Calculations on Sb substituting for Te (next to 6 Sn) in PbSn4SeTe4 (space group I4/mmm) (12.5% Sb) with DFT-PBEsol yield a cell parameter a of 4.399 angstrom, a lattice parameter c of 31.30 angstrom, an average distance from the dopant site to its 6 nearest neighbors of 3.099 angstrom and a relative variation of the volume per atom of -0.840 %.